DFT results

Formula	System	Functional	Remark	F-Ga ICOHP (avg.), added F attached to 1 Ga [eV]	ICOBI-derived mean bond order of F–Ga bonds formed by added F having 1 Ga in the first coordination shell
fluorinated β-Ga$_{2}$O$_{3}$(010) (rearranged, terminal + bridging F) with 0.7 HF/nm² adsorbed	1.37 nm² supercell	r2SCAN+rVV10	a rebuilt layer, which a real surface needn't reach; from a provisional projection	-6.76	0.61
pristine GaAs(110) after adsorption of 2.2 HF/nm²	1.35 nm² supercell	r2SCAN+rVV10	from a provisional projection	-6.48	0.64